Computed values

Within DFT (r2SCAN), an O atom (bonded to 1 In, 1 Ga and 1 Zn at 1.85 to 2.16 Å) in underdense amorphous InGaZnO4 of density 4.75 g/cm³ (defect-free quenched configuration #2) (remark: such values missed their lab check; a learned potential made the glass) is found to have a quadrupole coupling C_Q of ¹⁷O of 4.93 MHz and a field-gradient asymmetry η of 0.33.